Cu7Se4 (#12) | PET-MAD corrected by r2SCAN, by classical dynamics | activation energy of Cu's diffusion in the perfect crystal, in dynamics under a potential corrected by DFT: 0.20 eV | log tracer diffusion coefficient of Cu (or its upper limit) at 600 K in the perfect crystal: -5.03 log₁₀ of cm²/s